DFT results

crystal, space group, theory, bulk modulus B [GPa]
hexagonal Fe₃Ru, P6₃/mmc, SevenNet-0 (machine-learned potential), 140